First-principles data

When pyrochlore scandium pyrosilicate is calculated with r²SCAN, the total magnetic moment per atom is 0.00 Bohr magnetons per atom.
We ran r²SCAN on orthorhombic C4Nb3Ti [Cmmm] and found that its V/N is 11.0 Å³/atom.
When a Mg(OH)2/WSi2N4 van der Waals heterostructure is calculated with r2SCAN+rVV10, the interlayer adhesion energy is 16.0 meV/Å^2, the d_interlayer is 2.36 angstrom and the interface dipole is 0.0263 eV.
We ran r2SCAN+rVV10 with HSE06 band edges on RuAl (100) on top of Rb3AuO (100) (remark: this method failed a lab check: a barrier's change between two metals on one substrate) and found that its φBn is 0.0219 eV and its φBp is 0.951 eV.